In experiments on CaZrO3 (orthorhombic perovskite, Pnma), the refractive index is 2.06 (at 589 nm, greatest principal value). According to HSE06+BSE, CaZrO3 in I4/mcm has an index of refraction n at a wavelength of 589 nm accounting for electron-hole attraction of 2.175.

According to HSE06+BSE, tetragonal LiLuO₂ in I4₁/amd has an index of refraction n at a wavelength of 589 nm accounting for electron-hole attraction of 1.984.